Simulation summary

We ran r2SCAN on an interstitial hydrogen atom (H_i) in ZnTe (F-43m, #216) (charge +1, C3v symmetry, local vibrational mode: the highest of 2, mainly a stretch of Te-H) and found that its isotope shift of the harmonic wavenumber (D in place of the defect's H) is -563.0 cm-1 and its harmonic H/D wavenumber ratio (D in place of the defect's H) is 1.409. When substitutional boron on the gallium site complexed with substitutional tellurium on the arsenic site (B_Ga–Te_As) in ZB GaAs (charge +1, C3v symmetry, local vibrational mode: the highest of 2, 2-fold degenerate) is calculated with r2SCAN, the isotope shift of the harmonic wavenumber (¹⁰B in place of ¹¹B at the defect's B) is 23.7 cm-1. We ran r2SCAN on Se on S's site next to interstitial H in 2H-MoS2 (P63/mmc) (2H polytype, at the measured lattice, charge -1, Cs symmetry, local vibrational mode: the highest of 3, mainly a stretch of S-H) (remark: rough, as the stretch pulls hard on its neighbours) and found that its isotope shift of the harmonic wavenumber (D in place of the defect's H) is -505.8 cm-1, its harmonic H/D wavenumber ratio (D in place of the defect's H) is 1.398 and its isotope shift of the harmonic wavenumber (³⁴S in place of ³²S at an S 1.44 Å from the defect's H) is -1.1 cm-1. When substitutional silicon on the yttrium site complexed with an interstitial hydrogen atom (Si_Y–H_i) in cubic Y2O3 (charge +2, C1 symmetry, local vibrational mode: the 4th highest of 7, mainly a stretch of O-Si) is calculated with r2SCAN (remark: its lab check passed, but had no case like this), the isotope shift of the harmonic wavenumber (³⁰Si in place of ²⁸Si at the defect's Si) is -11.0 cm-1 and the isotope shift of the harmonic wavenumber (¹⁸O in place of ¹⁶O at an O 1.68 Å from the defect's Si) is -11.5 cm-1. We ran r2SCAN on Fe on Ga's site next to interstitial Be in wurtzite GaN (P63mc) (charge +2, Cs symmetry, local vibrational mode: the highest of 5) and found that its isotope shift of the harmonic wavenumber (¹⁵N in place of ¹⁴N at an N 1.66 Å from the defect's Be) is -4.5 cm-1. We ran r2SCAN on substitutional carbon on the oxygen site complexed with substitutional yttrium on the zirconium site (C_O–Y_Zr) in HfZrO4 (Pc, #7) (polar orthorhombic phase, Hf and Zr in alternate (001) planes, charge +2, at a 4-fold site of O, C1 symmetry, local vibrational mode: the 2nd highest of 2, an asymmetric O-C-O stretch) (remark: its lab check passed, but had no case like this) and found that its isotope shift of the harmonic wavenumber (¹³C in place of ¹²C at the defect's C) is -25.2 cm-1.